Calculated properties

DFT (r2SCAN) gives RuAl [No. 221] (equitriaxial tensile stress state) (remark: run without spin, though a magnetic state lies lower at the highest stress) a d(Ru–Al) of the most stretched bond at mean linear strain ε = 10% of 2.840 Å.